First-principles data

Task: estimate the DFT (r2SCAN) result for SrLaZr2O6 (I-42m).
Answer: density of states within about 0.2 eV of the Fermi level 0.367 states/eV per atom

Q: What does BEEF-vdW give for HfZrCSb (#186)?
A: The density of states within about 0.2 eV of the Fermi level is 0.495 states/eV per atom.

Task: estimate the rSCAN result for GeSi₃C₃Sn (#6).
Answer: density of states within about 0.2 eV of the Fermi level 0.051 states/eV per atom

Task: estimate the hybrid DFT (HSE06) result for SrLa₂Au (#99).
Answer: density of states within about 0.2 eV of the Fermi level 1.018 states/eV per atom

Q: What does DFT-PBEsol give for Cu₃SbS₂Te₂ (#35)?
A: The density of states within about 0.2 eV of the Fermi level is 0.300 states/eV per atom.

Task: estimate the r2SCAN+SOC result for HfGe (Fm-3m).
Answer: density of states within about 0.2 eV of the Fermi level 0.212 states/eV per atom, mean Fermi velocity 4.774 10⁵ m/s, Drude plasma energy (mean over directions) 2.546 eV and resistivity times mean free path, ρλ (mean over directions) 40.96 10⁻¹⁶ Ω m²

Task: estimate the SCAN result for Sc3SnTe2 (Immm).
Answer: density of states within about 0.2 eV of the Fermi level 0.409 states/eV per atom

Task: estimate the DFT (r2SCAN) result for Lu₆Al₂O (#225).
Answer: density of states within about 0.2 eV of the Fermi level 0.794 states/eV per atom

Task: estimate the DFT (r2SCAN) result for NbNi4 (I4/m).
Answer: density of states within about 0.2 eV of the Fermi level 1.148 states/eV per atom

Q: What does DFT-PBEsol give for MnCr₇ (#139) (remark: doubtful)?
A: The density of states within about 0.2 eV of the Fermi level is 0.750 states/eV per atom, the shear modulus (Hill average) is 135.4 GPa, the Young's modulus (Hill average) is 343.1 GPa, the elastic constant C11 is 416.7 GPa, the elastic constant C12 is 197.5 GPa and the elastic constant C13 is 120.3 GPa.

Task: estimate the HSEsol result for Ca2MgPd2 (Immm).
Answer: density of states within about 0.2 eV of the Fermi level 0.345 states/eV per atom

Q: What does r2SCAN+SOC give for MgRuAs (#129)?
A: The density of states within about 0.2 eV of the Fermi level is 0.548 states/eV per atom.